crystal & system & method & remark & result \\
\hline
amorphous InGaZnO$_4$ with a low mass density of 5.53 g cm⁻³ & O atom (bonded to 1 In, 1 Ga and 1 Zn; 2.76 Å from the defect) at an O vacancy holding two H (charge 0; as two H on metals; the missing O was bonded to 1 Ga and 2 Zn; nearest metals Zn at 1.7 Å, Ga at 2.2 Å, Zn at 2.6 Å, Zn at 3.3 Å and Ga at 3.7 Å) & r²SCAN & not checked against measurements; a learned potential made the glass; includes a lasting rearrangement of the glass; with the core hole its sign may differ & O 1s BE shift (initial state only) vs. mean O BE of the defect-free film -0.10 eV; initial-state contribution to the O 1s binding energy shift, referenced to the same atom with no defect present 0.16 eV \\
non-crystalline In-Ga oxide of metal composition In:Ga = 3:1 & O atom (bonded to 3 In; 3.92 Å from the defect) at an O vacancy (charge +2; the missing O was bonded to 1 In and 2 Ga; nearest metals Ga at 2.1 Å, In at 2.3 Å, Ga at 2.8 Å, In at 3.4 Å and Ga at 3.4 Å) & r²SCAN & not checked against measurements; a learned potential made the glass; includes a lasting rearrangement of the glass; without the cell's charged background, about 0.2 eV higher per unit of positive charge; with the core hole its sign may differ & O 1s BE shift (initial state only) vs. mean O BE of the defect-free film -0.09 eV; initial-state contribution to the O 1s binding energy shift, referenced to the same atom with no defect present 0.12 eV \\
amorphous In-Ga-Zn oxide (In:Ga:Zn = 4:2:3) & O atom (bonded to 3 In and 1 Zn; 3.47 Å from the defect) at interstitial H (charge -1; as a hydroxyl; nearest metals In at 2.6 Å, In at 2.8 Å, Zn at 2.8 Å, In at 2.9 Å and Zn at 3.0 Å) & r²SCAN & not checked against measurements; a learned potential made the glass; it may ionize in a larger cell; metals trap two of the electrons, and in HSE06 such forms are almost never as stable as charge +1; without the cell's charged background, about 0.2 eV higher per unit of positive charge; with the core hole its sign may differ & O 1s BE shift (initial state only) vs. mean O BE of the defect-free film -0.51 eV; initial-state contribution to the O 1s binding energy shift, referenced to the same atom with no defect present -0.26 eV \\
amorphous In-Ga-Zn oxide (In:Ga:Zn = 2:1:1) & O atom (bonded to 2 In, 1 Ga and 1 Zn; 2.84 Å from the defect) at an O vacancy (charge 0; the missing O was bonded to 2 In, 1 Ga and 1 Zn; nearest metals Ga at 1.7 Å, In at 2.0 Å, In at 2.2 Å, Zn at 2.2 Å and Zn at 3.1 Å) & r²SCAN & not checked against measurements; a learned potential made the glass; it may ionize in a larger cell; with the core hole its sign may differ & O 1s BE shift (initial state only) vs. mean O BE of the defect-free film -0.05 eV; initial-state contribution to the O 1s binding energy shift, referenced to the same atom with no defect present 0.13 eV \\
amorphous phase of In-Ga-Zn-O with 1:1:4 cation stoichiometry & O atom (bonded to 1 In, 1 Ga and 1 Zn; 3.02 Å from the defect) at interstitial H (charge -1; as H on metal; nearest metals Zn at 1.6 Å, Zn at 2.0 Å, Zn at 2.5 Å, Zn at 2.7 Å and Zn at 3.1 Å) & r²SCAN & not checked against measurements; a learned potential made the glass; usually not the lowest form at this charge; without the cell's charged background, about 0.2 eV higher per unit of positive charge; with the core hole its sign may differ & O 1s BE shift (initial state only) vs. mean O BE of the defect-free film -0.28 eV; initial-state contribution to the O 1s binding energy shift, referenced to the same atom with no defect present 0.07 eV \\
non-crystalline In-Zn oxide of metal composition In:Zn = 5:1 & O atom (neighbours In at 2.14 Å (which has 6 O), In at 2.21 Å (5 O), In at 2.27 Å (5 O), In at 2.36 Å (5 O); 1.92 Å from the defect) at an O vacancy (charge +2; the missing O was bonded to 2 In and 1 Zn; nearest metals In at 1.9 Å, Zn at 2.0 Å, In at 2.2 Å, In at 3.0 Å and In at 3.2 Å) & r²SCAN & not checked against measurements; a learned potential made the glass; the structure isn't a minimum in HSE06; without the cell's charged background, about 0.2 eV higher per unit of positive charge; with the core hole its sign may differ & O 1s BE shift (initial state only) vs. mean O BE of the defect-free film 0.57 eV; initial-state contribution to the O 1s binding energy shift, referenced to the same atom with no defect present 0.52 eV \\
amorphous phase of In-Ga-Zn-O with 2:3:1 cation stoichiometry & O atom (bonded to 1 In, 1 Ga and 1 Zn; 3.70 Å from the defect) at interstitial H (charge +1; as a hydroxyl; nearest metals Ga at 2.4 Å, Zn at 2.8 Å, In at 2.8 Å, In at 3.4 Å and In at 3.5 Å) & r²SCAN & not checked against measurements; a learned potential made the glass; without the cell's charged background, about 0.2 eV higher per unit of positive charge; with the core hole its sign may differ & O 1s BE shift (initial state only) vs. mean O BE of the defect-free film 0.38 eV; initial-state contribution to the O 1s binding energy shift, referenced to the same atom with no defect present 0.18 eV \\
non-crystalline In-Ga oxide of metal composition In:Ga = 1:1 & O atom (bonded to 2 In and 1 Ga; 2.46 Å from the defect) at an O vacancy holding one H (charge -1; as H on metal; the missing O was bonded to 1 In and 2 Ga; nearest metals In at 1.5 Å, Ga at 1.7 Å, Ga at 2.7 Å, Ga at 3.5 Å and In at 3.7 Å) & r²SCAN & not checked against measurements; a learned potential made the glass; metals trap two of the electrons, and in HSE06 such forms are almost never as stable as charge +1; without the cell's charged background, about 0.2 eV higher per unit of positive charge; with the core hole its sign may differ & O 1s BE shift (initial state only) vs. mean O BE of the defect-free film -0.54 eV; initial-state contribution to the O 1s binding energy shift, referenced to the same atom with no defect present -0.10 eV \\
non-crystalline In-Zn oxide of metal composition In:Zn = 1:3 & O atom (bonded to 2 In and 2 Zn; 3.01 Å from the defect) at an O vacancy (charge 0; the missing O was bonded to 2 In and 2 Zn; nearest metals In at 1.4 Å, Zn at 2.1 Å, In at 2.7 Å, Zn at 3.2 Å and Zn at 3.3 Å) & r²SCAN & not checked against measurements; a learned potential made the glass; includes a lasting rearrangement of the glass; with the core hole its sign may differ & O 1s BE shift (initial state only) vs. mean O BE of the defect-free film 0.29 eV; initial-state contribution to the O 1s binding energy shift, referenced to the same atom with no defect present 0.34 eV \\
amorphous-phase In$_2$O$_3$ & O atom (bonded to 4 In; 3.49 Å from the defect) (the higher in shift of 2 such) at interstitial H (charge +1; as a hydroxyl; nearest metals In at 2.4 Å, In at 2.4 Å, In at 2.8 Å, In at 2.9 Å and In at 3.3 Å) & r²SCAN & not checked against measurements; a learned potential made the glass; without the cell's charged background, about 0.2 eV higher per unit of positive charge; with the core hole its sign may differ & O 1s BE shift (initial state only) vs. mean O BE of the defect-free film -0.07 eV; initial-state contribution to the O 1s binding energy shift, referenced to the same atom with no defect present 0.00 eV \\
amorphous phase of In-Ga-Zn-O with 1:3:6 cation stoichiometry & O atom (bonded to 1 Ga and 3 Zn; 3.06 Å from the defect) at interstitial H (charge -1; as H on metal; nearest metals Zn at 1.6 Å, Zn at 1.6 Å, In at 2.7 Å, Zn at 3.1 Å and Zn at 3.2 Å) & r²SCAN & not checked against measurements; a learned potential made the glass; usually not the lowest form at this charge; includes a lasting rearrangement of the glass; without the cell's charged background, about 0.2 eV higher per unit of positive charge; with the core hole its sign may differ & O 1s BE shift (initial state only) vs. mean O BE of the defect-free film 0.21 eV; initial-state contribution to the O 1s binding energy shift, referenced to the same atom with no defect present 0.12 eV \\
amorphous phase of In-Ga-Zn-O with 1:1:2 cation stoichiometry & O atom (bonded to 1 In, 1 Ga and 2 Zn; 3.26 Å from the defect) at interstitial H (charge -1; as H on metal; nearest metals Zn at 1.5 Å, In at 2.0 Å, In at 3.3 Å, Zn at 3.6 Å and In at 3.7 Å) & r²SCAN & not checked against measurements; a learned potential made the glass; usually not the lowest form at this charge; includes a lasting rearrangement of the glass; without the cell's charged background, about 0.2 eV higher per unit of positive charge; with the core hole its sign may differ & O 1s BE shift (initial state only) vs. mean O BE of the defect-free film -0.40 eV; initial-state contribution to the O 1s binding energy shift, referenced to the same atom with no defect present -0.01 eV \\
amorphous phase of In-Ga-Zn-O with 1:4:1 cation stoichiometry & O atom (bonded to 3 Ga; 1.55 Å from the defect) at interstitial H (charge +1; as a hydroxyl; nearest metals In at 2.4 Å, Ga at 2.5 Å, Ga at 2.6 Å, Ga at 2.8 Å and Ga at 3.0 Å) & r²SCAN & not checked against measurements; a learned potential made the glass; without the cell's charged background, about 0.2 eV higher per unit of positive charge; with the core hole its sign may differ & O 1s BE shift (initial state only) vs. mean O BE of the defect-free film -0.21 eV; initial-state contribution to the O 1s binding energy shift, referenced to the same atom with no defect present 0.32 eV \\
amorphous phase of In-Ga-Zn-O with 5:1:3 cation stoichiometry & O atom (bonded to 2 In and 2 Zn; 3.48 Å from the defect) at interstitial H (charge -1; as a hydroxyl; nearest metals In at 2.4 Å, In at 2.6 Å, In at 2.6 Å, Ga at 2.7 Å and In at 3.0 Å) & r²SCAN & not checked against measurements; a learned potential made the glass; the structure isn't a minimum in HSE06; it may ionize in a larger cell; metals trap two of the electrons, and in HSE06 such forms are almost never as stable as charge +1; without the cell's charged background, about 0.2 eV higher per unit of positive charge; with the core hole its sign may differ & O 1s BE shift (initial state only) vs. mean O BE of the defect-free film 0.10 eV; initial-state contribution to the O 1s binding energy shift, referenced to the same atom with no defect present -0.15 eV \\
amorphous In-Ga-Zn oxide (In:Ga:Zn = 5:1:6) & O atom (bonded to 2 In and 2 Zn; 3.31 Å from the defect) at interstitial H (charge +1; as a hydroxyl; nearest metals In at 2.5 Å, In at 2.7 Å, In at 2.7 Å, Zn at 2.8 Å and Zn at 3.0 Å) & r²SCAN & not checked against measurements; a learned potential made the glass; without the cell's charged background, about 0.2 eV higher per unit of positive charge; with the core hole its sign may differ & O 1s BE shift (initial state only) vs. mean O BE of the defect-free film -0.17 eV; initial-state contribution to the O 1s binding energy shift, referenced to the same atom with no defect present -0.32 eV \\
non-crystalline In-Zn oxide of metal composition In:Zn = 1:2 & O atom (bonded to 1 In and 3 Zn; 2.77 Å from the defect) at interstitial H (charge +1; as a hydroxyl; nearest metals Zn at 2.4 Å, Zn at 2.6 Å, Zn at 2.6 Å, In at 2.7 Å and Zn at 2.8 Å) & r²SCAN & not checked against measurements; a learned potential made the glass; without the cell's charged background, about 0.2 eV higher per unit of positive charge; with the core hole its sign may differ & O 1s BE shift (initial state only) vs. mean O BE of the defect-free film 0.66 eV; initial-state contribution to the O 1s binding energy shift, referenced to the same atom with no defect present 0.12 eV \\
amorphous Ga-Zn oxide (Ga:Zn = 1:1) & O atom (bonded to 2 Ga and 1 Zn; 3.99 Å from the defect) at interstitial H (charge -1; as a hydroxyl; nearest metals Ga at 2.4 Å, Ga at 2.5 Å, Zn at 2.5 Å, Ga at 2.7 Å and Ga at 2.9 Å) & r²SCAN & not checked against measurements; a learned potential made the glass; metals trap two of the electrons, and in HSE06 such forms are almost never as stable as charge +1; includes a lasting rearrangement of the glass; without the cell's charged background, about 0.2 eV higher per unit of positive charge; with the core hole its sign may differ & O 1s BE shift (initial state only) vs. mean O BE of the defect-free film -0.10 eV; initial-state contribution to the O 1s binding energy shift, referenced to the same atom with no defect present 0.08 eV \\
amorphous phase of In-Ga-Zn-O with 10:1:1 cation stoichiometry & O atom (bonded to 2 In and 1 Ga; 3.61 Å from the defect) at an O vacancy holding one H (charge -1; as H on metal; the missing O was bonded to 3 In; nearest metals In at 2.1 Å, In at 2.2 Å, In at 2.4 Å, Ga at 2.9 Å and In at 3.5 Å) & r²SCAN & not checked against measurements; a learned potential made the glass; it may ionize in a larger cell; metals trap two of the electrons, and in HSE06 such forms are almost never as stable as charge +1; includes a lasting rearrangement of the glass; without the cell's charged background, about 0.2 eV higher per unit of positive charge; with the core hole its sign may differ & O 1s BE shift (initial state only) vs. mean O BE of the defect-free film 0.01 eV; initial-state contribution to the O 1s binding energy shift, referenced to the same atom with no defect present -0.16 eV \\
amorphous phase of In-Ga-Zn-O with 2:2:1 cation stoichiometry & O atom (bonded to 1 In and 2 Ga; 2.80 Å from the defect) at interstitial H (charge -1; as H on metal; nearest metals In at 1.9 Å, In at 2.0 Å, Ga at 2.8 Å, Ga at 3.0 Å and In at 3.3 Å) & r²SCAN & not checked against measurements; a learned potential made the glass; usually not the lowest form at this charge; without the cell's charged background, about 0.2 eV higher per unit of positive charge; with the core hole its sign may differ & O 1s BE shift (initial state only) vs. mean O BE of the defect-free film -0.11 eV; initial-state contribution to the O 1s binding energy shift, referenced to the same atom with no defect present -0.10 eV \\
amorphous phase of In-Ga-Zn-O with 1:2:1 cation stoichiometry & O atom (bonded to 2 In and 1 Ga; 3.69 Å from the defect) at an O vacancy holding one H (charge -1; as H on metal; the missing O was bonded to 2 In and 1 Ga; nearest metals Ga at 1.6 Å, In at 1.9 Å, In at 2.3 Å, In at 3.2 Å and Zn at 3.3 Å) & r²SCAN & not checked against measurements; a learned potential made the glass; metals trap two of the electrons, and in HSE06 such forms are almost never as stable as charge +1; without the cell's charged background, about 0.2 eV higher per unit of positive charge; with the core hole its sign may differ & O 1s BE shift (initial state only) vs. mean O BE of the defect-free film 0.31 eV; initial-state contribution to the O 1s binding energy shift, referenced to the same atom with no defect present -0.17 eV \\
amorphous-phase Ga$_2$O$_3$ & O atom (bonded to 3 Ga; 3.72 Å from the defect) at an O vacancy holding two H (charge +2; as one H on metal and a hydroxyl; the missing O was bonded to 3 Ga; nearest metals Ga at 1.8 Å, Ga at 1.9 Å, Ga at 2.2 Å, Ga at 2.8 Å and Ga at 2.9 Å) & r²SCAN & not checked against measurements; a learned potential made the glass; without the cell's charged background, about 0.2 eV higher per unit of positive charge; with the core hole its sign may differ & O 1s BE shift (initial state only) vs. mean O BE of the defect-free film 0.11 eV; initial-state contribution to the O 1s binding energy shift, referenced to the same atom with no defect present 0.11 eV \\
amorphous In-Zn oxide (In:Zn = 1:5) & O atom (neighbours Zn at 1.92 Å (which has 4 O), Zn at 1.94 Å (4 O), Zn at 1.96 Å (4 O), Zn at 2.02 Å (4 O)), defect-free, quenched sample 2 & r²SCAN & not checked against measurements; a learned potential made the glass & O 1s BE shift (initial state only) vs. mean O BE of the defect-free film 0.07 eV \\
amorphous In-Ga-Zn oxide (In:Ga:Zn = 3:1:1) & O atom (bonded to 2 Ga and 1 Zn; 3.98 Å from the defect) at interstitial H (charge +1; as a hydroxyl; nearest metals In at 2.4 Å, In at 2.5 Å, In at 2.6 Å, Ga at 3.1 Å and In at 3.1 Å) & r²SCAN & not checked against measurements; a learned potential made the glass; without the cell's charged background, about 0.2 eV higher per unit of positive charge; with the core hole its sign may differ & O 1s BE shift (initial state only) vs. mean O BE of the defect-free film 0.34 eV; initial-state contribution to the O 1s binding energy shift, referenced to the same atom with no defect present 0.02 eV \\
amorphous phase of In-Ga-Zn-O with 3:1:2 cation stoichiometry & O atom (of a hydroxyl; neighbours In at 2.27 Å (which has 6 O), In at 2.30 Å (5 O), In at 2.32 Å (6 O); H at 0.977 Å; 0.98 Å from the defect) at interstitial H (charge -1; as a hydroxyl; nearest metals In at 2.3 Å, In at 2.4 Å, In at 2.4 Å, In at 2.8 Å and In at 2.9 Å) & r²SCAN & not checked against measurements; a learned potential made the glass; it may ionize in a larger cell; metals trap two of the electrons, and in HSE06 such forms are almost never as stable as charge +1; without the cell's charged background, about 0.2 eV higher per unit of positive charge; with the core hole its sign may differ & O 1s BE shift (initial state only) vs. mean O BE of the defect-free film 0.83 eV; initial-state contribution to the O 1s binding energy shift, referenced to the same atom with no defect present 1.08 eV \\